- cubic Ti3AlSi [Pm-3m, cubic]: WC mean density of states in a window of roughly ±0.2 eV centred on E_F 0.823 states/eV per atom
- Si2GeSn [R3m], +1.5% shear strain between [11-20] and [0001]: PBE mean density of states in a window of roughly ±0.2 eV centred on E_F 0.063 states/eV per atom, total energy per atom referenced to zero strain 0.657 meV atom⁻¹, stress in shear 0.560 GPa
- C15 ZrV2: revPBE mean density of states in a window of roughly ±0.2 eV centred on E_F 2.083 states/eV per atom
- orthorhombic TiMoCo [Ima2, orthorhombic]: RPBE mean density of states in a window of roughly ±0.2 eV centred on E_F 1.034 states/eV per atom
- cubic Cr [Im-3m, cubic]: r²SCAN mean density of states in a window of roughly ±0.2 eV centred on E_F 0.609 states/eV per atom, average Fermi velocity 5.676 10⁵ m/s, isotropic shear modulus μ (Hill approximation) 143.9 GPa, VRH-averaged elastic modulus E 369.9 GPa, second-order elastic constant C11 571.9 GPa, second-order elastic constant C12 144.6 GPa [experiment: shear modulus 121 GPa (isotropic-solid value), Young's modulus 290 GPa (wire), C11 348.4 GPa (bcc, 300 K), C12 67.8 GPa (single crystal, 293 K)]
- MnTe [P63/mmc]: PBEsol (remark: doubtful) mean density of states in a window of roughly ±0.2 eV centred on E_F 0.354 states/eV per atom
- orthorhombic FePt2Ni [Pmmm, orthorhombic], -2.4% uniaxial deformation along [001]: PBE mean density of states in a window of roughly ±0.2 eV centred on E_F 1.009 states/eV per atom, average Fermi velocity 3.251 10⁵ m/s, spin polarization ratio near the Fermi energy -41.60 %, largest on-site spin moment 3.017 μ_B
- orthorhombic ordered Si2.5Ge0.5C2 [Imm2, orthorhombic]: WC mean density of states in a window of roughly ±0.2 eV centred on E_F 0.080 states/eV per atom
- cubic ReO3 [Pm-3m], +2% uniaxial strain along [001]: PBEsol (remark: doubtful) mean density of states in a window of roughly ±0.2 eV centred on E_F 0.227 states/eV per atom
- monoclinic CoAu2Ag [C2/m, monoclinic]: PBEsol mean density of states in a window of roughly ±0.2 eV centred on E_F 1.015 states/eV per atom, average Fermi velocity 2.765 10⁵ m/s, spin polarization ratio near the Fermi energy -70.59 %, largest on-site spin moment 1.750 μ_B
- A15 Zr3Sn: LDA (VWN) mean density of states in a window of roughly ±0.2 eV centred on E_F 1.423 states/eV per atom
- NiAs-type MoN, -1% uniaxial deformation along [1-100]: PBEsol mean density of states in a window of roughly ±0.2 eV centred on E_F 0.456 states/eV per atom, average Fermi velocity 7.100 10⁵ m/s
- monoclinic ordered Ga0.5Al0.5 [Cm, monoclinic], under +6.75% shear between [001] and [010]: PBEsol mean density of states in a window of roughly ±0.2 eV centred on E_F 0.381 states/eV per atom, total energy per atom referenced to zero strain 5.438 meV atom⁻¹, stress in shear 1.331 GPa
- Fe2CoNi5 [Pmmm], -2.4% biaxial strain in the (100) plane, other dimensions held: PBEsol mean density of states in a window of roughly ±0.2 eV centred on E_F 0.636 states/eV per atom, spin polarization ratio near the Fermi energy -52.67 %, largest on-site spin moment 2.700 μ_B, total energy per atom referenced to zero strain 20.67 meV atom⁻¹, direction-averaged in-plane stress σ_ip (positive for tension) -13.91 GPa
- Zr3WRu2Si3 [Amm2], +3% biaxial strain in the (001) plane: PW91 mean density of states in a window of roughly ±0.2 eV centred on E_F 0.434 states/eV per atom
- trigonal CdMn2GeO6 [P-3m1, trigonal]: optB88-vdW mean density of states in a window of roughly ±0.2 eV centred on E_F 0.369 states/eV per atom, spin polarization ratio near the Fermi energy -11.54 %, largest on-site spin moment 3.086 μ_B